Calculated properties

PBEsol predicts that Al2NiRh (P4/mmm, #123) ([001] axis strained uniaxially by +1.2%) has a calculated bandgap energy of 0.00 eV.